SnO2 (P42/mnm), rutile-type structure, in shear on (001) along [010], other stresses relaxed by r2SCAN -> normal strain ε_n across the shear plane at γ = 1.4% 0.0 %, normal strain ε_n across the shear plane at γ = 3.5% 0.0 %, normal strain ε_n across the shear plane at γ = 7% -0.1 %, normal strain ε_n across the shear plane at γ = 10.5% -0.2 %, normal strain ε_n across the shear plane at γ = 14% -0.3 %, normal strain ε_n across the shear plane at γ = 17.5% -0.6 %
single Ni adatom at a square-microfacet (A-type) step on the Os(0001) surface by r2SCAN+rVV10 (remark: this method missed its lab check on barriers; the program warned about an electronic state) -> E_a for hopping on the upper terrace 0.416 eV, step-edge (Ehrlich–Schwoebel) barrier for interlayer hopping, descent saddle minus terrace saddle 0.095 eV
hydroxylated α-Al2O3(0001), with 15.3 bridging OH per nm², Al atom (in C4H13AlN; bonded to 2 H and N, and to 2 O of the surface) of the adsorbed product of the step O-H* + AlH3(NEtMe2) → O-AlH2(NEtMe2)* + H2, coverage 0.73 per nm² by r2SCAN ΔSCF on r2SCAN+rVV10 geometries (remark: its lab check passed, but had no case like this; its calibration, in a metal, may not carry over; the product may have lower forms) -> Al 2p3/2 core-level binding energy (CLBE, from the surface's pre-adsorption vacuum level, aligned to one measured peak) 77.34 eV
ZnEt2 adsorbed on GaAs(110), with one OH on each top Ga and one H on each top As, 0.74 intact molecules per nm² by r2SCAN+rVV10 (remark: the surface is metastable, as it has a lower form) -> length of the shortest adsorbate-to-surface Zn-O bond 2.20 Å, largest Zn-C bond length change, adsorbed minus free molecule 0.037 Å
aluminum-doped Hf0.75Zr0.25O2, monoclinic P21/c polymorph, 6.25% cation-site substitution, 1.56% of O sites vacant as compensation, fully relaxed, single Hf23Zr7Al2O63 SQS by PBEsol (remark: not checked against measurements) -> calculated bandgap (counting any defect levels) 3.84 eV
Mo((CH3)3CN)2Cl2 adsorbed on Mo(110) precovered with 11.4 H per nm², A = 1.75 nm² by r2SCAN+rVV10//rev-vdW-DF2 (remark: the same calculation in rev-vdW-DF2 missed its lab check on clean surfaces; an adsorbed state may be short-lived; it may split as it lands) -> change in adsorbate binding energy from the clean surface (positive = weakened, negative = strengthened) 1.31 eV
Cl-precovered (8.2 nm⁻²), Al-terminated θ-CuAl2(001) with adsorbed AlI3, A = 1.46 nm² by RPBE//rev-vdW-DF2 (remark: the same calculation in rev-vdW-DF2 missed its lab check on clean surfaces; the surface itself rearranges; the layer rearranges into a higher form than its reference, and a lower one may exist; an adsorbed state may be short-lived; it binds differently on the clean surface) -> change in adsorbate binding energy from the clean surface (positive = weakened, negative = strengthened) 1.65 eV
indium zinc oxide (amorphous, 1 In per 1 Zn), O atom (bonded to 1 In and 2 Zn; 3.36 Å from the defect) at an O vacancy (charge 0; the missing O was bonded to 1 In and 2 Zn; nearest metals Zn at 1.4 Å, Zn at 1.7 Å, In at 1.9 Å, Zn at 3.4 Å and Zn at 3.5 Å) by LAK on r2SCAN geometries (remark: such values missed their lab check; a learned potential made the glass) -> oxygen-17 quadrupolar coupling C_Q 4.17 MHz